Simulation summary

| formula | space group | method | total magnetic moment per atom [μB/atom] |
|---|---|---|---|
| potassium cadmium plutonium oxide (K4CdPu3O12) | Im-3m | r²SCAN | 0.30 |
| CoNi2Pd intermetallic | R3m | r²SCAN | 0.93 |